formula & case & method & remark & lowest segregation energy relative to an interstitial site in bulk MoSi$_{2}$ (negative = favored) [eV] \\
\hline
interstitial B at the metastable form of the coincidence interface of tetragonal MoSi2(110) with O-terminated α-quartz SiO2(0001) & one solute atom per 1.59 nm², matched at 9:7 surface cells, rotated by 19°, SiO2 strained by 4.4% and 4% & GGA-PBEsol & not checked against measurements; an idealized interface, with no sites tried inside the SiO2; the partner has distorted; the clean interface may be only metastable & -2.38 \\
interstitial nitrogen at the (114)/[1-10] symmetric tilt boundary in MoSi$_{2}$ (C11b structure) & solute coverage of one atom per 0.81 nm² & RPBE & not checked against measurements & -2.27 \\